Calculated properties

HSE06 hybrid DFT gives C9H15NO3 in P2_1 a computed electronic band gap of 5.9 eV.